Computed values

Within vdW-DF2, the (10-10) surface of Li3LaAs2 (P-3m1) (18.7 Å film) (remark: doubtful: it includes the strain energy of another functional's geometry) is found to have a specific surface energy of 1.06 J/m2.
The (010) surface plane of Y-Sc-Au compound Y2ScAu (Imm2, No. 44) (7.6 Å slab) was studied in PET-OMAD-S (machine-learned potential), where its specific surface energy equals 0.89 J/m2.
The (110) surface of Zr2Sn (I4/mmm) (13.1 Å film) was studied in PET-MAD-S 1.6 (machine-learned potential), where its specific surface energy equals 1.49 J/m2.
The (100) surface plane of MgZn2SSe2 (I-4m2, No. 119) (4.0 Å slab) was studied in SevenNet-0 (machine-learned potential), where its specific surface energy equals 0.30 J/m2.